| crystal | symmetry | system | method | result |
|---|---|---|---|---|
| UPdSb2 | P4/nmm | Si substituting for Sb (4-fold site), 1 in 16 | PBEsol | DOS within ~0.4 eV of EF 1.792 states/eV per atom; spin polarization near the Fermi level -1.30 %; total magnetization of the cell 0.308 Bohr magnetons; maximum local spin moment 1.924 Bohr magnetons |
| rhombohedral BCaGaO6Sn | R3, #146 | - | PBEsol | effective mass of electrons 0.45 m₀ |
| monoclinic Sc6Te5 | C2/m, #12 | - | r2SCAN | mean bond length at the Te site for 6-fold coordination 2.959 angstrom |
| tetragonal Al2Mo5Ti | P-4m2, #115 | - | r2SCAN | DOS within ~0.4 eV of EF 0.590 states/eV per atom |